* L12 MnNi<sub>3</sub> (Pm-3m): PBEsol+DMFT largest screened d-shell local moment in the paramagnetic phase 3.443 Bohr magnetons, largest equal-time local magnetic moment of any d shell 3.623 Bohr magnetons
* TiRhCu2 (P4/mmm), neutral Rh-on-Ti antisite, 32-atom cell: TASK density of states within about 0.4 eV of the Fermi energy 0.766 states/eV per atom
* Co<sub>2</sub>PtCu<sub>4</sub> (P1): DFT (PBEsol) Co–neighbour distance averaged over the 12 closest atoms 2.541 Å
* CaCoAsO<sub>4</sub>F (C2/c), V<sub>Ca</sub><sup>0</sup>, 32-atom cell, chemical potentials of the pure elements: HSE06 hybrid DFT (remark: doubtful: it includes the strain energy of another functional's geometry) defect formation enthalpy ΔH<sub>f</sub> 9.2 eV
* CsPtF<sub>6</sub>, (11-20) slab, approximately 8 Å thick, indexed in the ordered unit cell, with Br on the outermost F sites: HSE06 hybrid DFT density of states within about 0.2 eV of the Fermi energy 0.582 states/eV per atom
* Hf2ZrTiSe8 (C2/m): rVV10 arithmetic mean of the Voigt and Reuss shear moduli 21.93 GPa, E<sub>Hill</sub> 54.49 GPa, Poisson's ratio (Hill) 0.242
* ScIn<sub>2</sub>N<sub>3</sub> (Immm), Sc<sub>In</sub><sup>0</sup>, 30-atom cell, chemical potentials of the pure elements: PET-OMat-S+D3(BJ) (machine-learned potential) defect formation enthalpy ΔH<sub>f</sub> -4.4 eV
* TiNb2B2 (P4/mbm), (100) surface, 12.2 Å film: r2SCAN meta-GGA mean nearest-neighbour distance 2.153 Å, slab thickness between the outermost nuclei 11.15 Å, closest atom–atom distance 1.753 Å
* Hf<sub>4</sub>AuC<sub>2</sub>P (P-6m2): HSE06 hybrid DFT density of states within about 0.2 eV of the Fermi energy 0.319 states/eV per atom
* Y<sub>2</sub>FeZnC (P4/mmm), Y<sub>Zn</sub><sup>0</sup>, 30 atoms per supercell: DFT (PBEsol) density of states within about 0.4 eV of the Fermi energy 0.601 states/eV per atom, spin polarization near the Fermi level 1.30 %, largest local spin magnetic moment μ<sub>spin</sub> 0.319 Bohr magnetons
* Ga2Al3N5 (C2/m), neutral Al vacancy (site 2 of 2), 40-atom cell, from the pure elements: r2SCAN meta-GGA defect formation enthalpy ΔH<sub>f</sub> 7.8 eV
* Cs2InCrI6 (Fm-3m), (110) surface, 12.5 Å film: r2SCAN meta-GGA (remark: not the ground state) magnetic moment 0.3 μ_B/atom